Simulation summary

Compound & Space group & Case & Method & Remark & Result & lab value \\
\hline
monoclinic C$_{18}$H$_8$N$_4$O$_2$ & C2/m, no. 12 & at a pressure of 1 GPa & HSE06+D3(BJ) & - & calculated E$_g$ (direct) 2.703 eV & - \\
Mn2PdNiSb2 & R3m & +2% biaxial strain in the (0001) plane, other dimensions held & DFT-r2SCAN & - & electronic density of states near the Fermi level (within about 0.2 eV) 0.315 states/eV per atom; spin polarization near E$_F$ 39.51 %; largest on-site spin moment 4.098 μB & - \\
monoclinic La$_3$AsS$_3$ & P2$_1$/m, no. 11 & - & SOGGA & doubtful: the gap is so narrow that the bands may be crossed or inverted & calculated E$_g$ (direct) 0.077 eV & - \\
tetragonal Rh$_8$Cu & I4/mmm, no. 139 & - & DFT-r2SCAN & - & electronic density of states near the Fermi level (within about 0.2 eV) 1.646 states/eV per atom; G$_{Hill}$ 126.7 GPa; VRH-averaged elastic modulus E 327.5 GPa; elastic constant C$_{11}$ 448.8 GPa; elastic constant C$_{12}$ 142.2 GPa; elastic constant C$_{13}$ 197.4 GPa & - \\
Ta$_2$GaC MAX phase & P6$_3$/mmc, no. 194 & +1.5% uniaxial deformation along [1$\bar{1}$00] & DFT-PBEsol & - & cell volume per atom 14.1 Å3/atom & - \\
tetragonal YbAsO$_4$ & I4$_1$/amd, no. 141 & -1.5% uniaxial deformation along [001] & HSE12 & 4f levels left out & calculated E$_g$ (direct) 6.654 eV & - \\
CsAuS2O8 & P-1 & - & DFT-r2SCAN & - & harmonic average of the effective mass of holes over crystal directions 2.721 m0 & - \\
tetragonal MgCu$_2$PbSe$_4$ & I$\bar{4}$, no. 82 & - & DFT-PBEsol & - & enthalpy of formation -0.42 eV/atom & - \\
tetragonal ScFe$_2$CoC & P4/mmm, no. 123 & - & SevenNet-l3i5 (machine-learned potential) & doubtful: the cell is unstable against strain in DFT & elastic constant C$_{44}$ 52.56 GPa; Poisson's ratio from the Hill-averaged bulk and shear moduli 0.365; polycrystalline P-wave velocity 6.845 km/s; polycrystalline transverse sound velocity 3.159 km/s; elastic Debye temperature θ$_D$ 471.1 K & - \\
rhombohedral PbSnZn$_2$Te$_4$ & R3m, no. 160 & - & DFT-PBEsol & - & cell parameter a 4.215 angstrom; unit-cell parameter c 42.22 angstrom; mass density 7.417 g cm⁻³; mean NN distance 2.961 angstrom & - \\
trigonal V$_2$Sn$_3$S$_3$Se$_7$ & P3m1, no. 156 & - & vdW-DF-C09 & - & electronic density of states near the Fermi level (within about 0.4 eV) 0.479 states/eV per atom; spin polarization near E$_F$ 66.39 %; largest on-site spin moment 1.377 μB & - \\
ScYAsSb & R3m & - & MACE-MPA-0 (machine-learned potential) & without LO-TO splitting & ω$_{max}$(Γ) 226 cm⁻¹ & - \\
tetragonal Co$_2$HfSi$_2$ & I4/mmm, no. 139 & +3% uniaxial deformation along [110] & PET-OMat-S (machine-learned potential) & - & cell volume per atom 13.6 Å3/atom & - \\
monoclinic C$_2$H$_8$AtN & C2/m, no. 12 & - & HSE06+D3 & - & mass density 2.991 g cm⁻³; mean NN distance 1.199 angstrom; cell parameter a 10.94 angstrom; b-axis lattice constant 9.978 angstrom; unit-cell parameter c 5.511 angstrom; lattice angle β of the conventional cell 109.0 deg & - \\
trigonal HfZrPtS$_6$ & P3m1, no. 156 & - & HSE06+D3(BJ) & - & calculated band-gap energy 1.29 eV & - \\
monoclinic SiS$_2$ & C2/m, no. 12 & - & r²SCAN+D3(BJ) & - & enthalpy of formation -0.59 eV/atom & SiS2 (Ibam): formation enthalpy = -250.6 kJ/mol (298 K) \\
tetragonal Mn$_2$RuGaN & P4/mmm, no. 123 & - & DFT-PBEsol & - & cell parameter a 3.723 angstrom; unit-cell parameter c 4.024 angstrom; mass density 8.770 g cm⁻³; mean NN distance 2.046 angstrom & - \\
Pb4H6Cl10Si4 & P-1 & -3.6% uniaxial strain along [100], other dimensions held & HSE06+D3(BJ) & - & calculated band-gap energy 2.97 eV & - \\
rhombohedral LiIrF$_6$ & R$\bar{3}$m, no. 166 & - & DFT (LDA) & - & magnetization M 0.25 μB/atom & - \\
isoferroplatinum (FePt$_3$) & - & - & WC & not the ground state & electronic density of states near the Fermi level (within about 0.2 eV) 1.165 states/eV per atom; avg. Fermi velocity v$_F$ 3.045 10⁵ m/s; spin polarization near E$_F$ -39.83 %; largest on-site spin moment 3.181 μB & ordered moment = 3.3 μB (Cu3Au type, for Fe, atomically ordered, neutron diffraction) \\
trigonal Hg$_2$Mg$_2$SSe$_3$ & P3m1, no. 156 & - & DFT-r2SCAN & - & harmonic average of the effective mass of holes over crystal directions 0.263 m0 & - \\
tetragonal VMo$_8$ & I4/mmm, no. 139 & under biaxial strain of +0.8% in the (001) plane & DFT-HSE06 & - & electronic density of states near the Fermi level (within about 0.2 eV) 0.421 states/eV per atom & - \\
monoclinic Ti$_2$Si$_2$O$_7$ & C2/m, no. 12 & lattice parameters set to Sc$_2$Si$_2$O$_7$ values & DFT-r2SCAN & - & largest on-site spin moment 0.746 μB & - \\
hexagonal Cr$_4$Al$_2$SiC & P$\bar{6}$m2, no. 187 & at a pressure of 6 GPa & DFT-PBEsol & - & magnetization M 0.03 μB/atom & - \\